Formula & Case & Functional & Remark & Initial-state O 1s binding-energy shift (relative to its element's mean in the defect-free film) [eV] & Initial-state O 1s binding-energy shift (relative to the same atom without the defect) [eV] \\
\hline
amorphous InGaZnO4 & O atom (bonded to 3 In and 1 Ga; 3.45 Å from the defect) at an O vacancy holding one H (charge -1; as H on metal; the missing O was bonded to 1 In, 1 Ga and 1 Zn; nearest metals In at 1.9 Å, Ga at 2.1 Å, Zn at 2.1 Å, Ga at 2.8 Å and Ga at 3.2 Å) & r2SCAN & not checked against measurements; a learned potential made the glass; it may ionize in a larger cell; metals trap two of the electrons, and in HSE06 such forms are almost never as stable as charge +1; without the cell's charged background, about 0.2 eV higher per unit of positive charge; with the core hole its sign may differ & -0.17 & -0.16 \\